DFT results

Within LAK, TaTiGaO₆ (space group P4₂nm) is found to have a CBM effective mass of 1.15 mₑ.

HgCdI₄ (space group C2/m) was studied in GLLB-SC, where its CBM effective mass equals 0.46 mₑ.

Within DFT (PBEsol), AlGaSc₂N₄ (space group P3m1) is found to have a CBM effective mass of 0.30 mₑ.

TaO2F (space group P42/mmc) (at 1.5 GPa) was studied in DFT (PBE) (remark: doubtful), where its CBM effective mass equals 0.56 mₑ.

AlGa2P3 (space group I-4m2) was studied in DFT (PBEsol) (remark: doubtful), where its CBM effective mass equals 0.36 mₑ.

rhombohedral TaBiBa₂O₆ (+2% biaxial strain in the (0001) plane) was studied in DFT (PBE), where its CBM effective mass equals 0.52 mₑ.

Ga₅In₃Se₆S₂ (space group P3m1) was studied in r²SCAN+D4, where its CBM effective mass equals 0.15 mₑ.

monoclinic potassium hexachlorostannate was studied in DFT (PBEsol), where its CBM effective mass equals 0.74 mₑ.

Within DFT (PBEsol), NbTaLi₂O₆ (space group R3) (+2% biaxial strain in the (0001) plane, other dimensions held) is found to have a CBM effective mass of 1.22 mₑ.

Within DFT (PBEsol), Al₃YN₄ (space group P3m1) is found to have a CBM effective mass of 0.31 mₑ.

Within DFT (PBE), CsRbZrCl6 (space group F-43m) (remark: doubtful) is found to have a CBM effective mass of 2.46 mₑ.

Within RPBE, TiHfMg₂O₆ (space group I4mm) is found to have a CBM effective mass of 0.49 mₑ.

Within DFT (PBEsol), TaAlN₂O (space group C2/m) (+0.8% biaxial strain in the (001) plane) is found to have a CBM effective mass of 0.47 mₑ.

Within DFT (PBEsol), Li₂GeS₃ (lithium metathiogermanate) (space group Cmc2₁) is found to have a CBM effective mass of 0.66 mₑ.

PdP₂ (palladium diphosphide) (space group C2/c) (+1.5% biaxial strain in the (001) plane, other dimensions held) was studied in DFT (LDA), where its CBM effective mass equals 0.18 mₑ.

Within DFT (PBE), TiSi3O8 (space group C2/m) (remark: doubtful) is found to have a CBM effective mass of 2.51 mₑ.